Computed values

According to DFT (r2SCAN), Co<sub>2</sub>Sn<sub>3</sub>Te<sub>3</sub> [R-3] has an in-plane electron effective mass m*<sub>ab</sub> of 1.5 m₀ and an effective electron mass in the c direction of 1.2 m₀.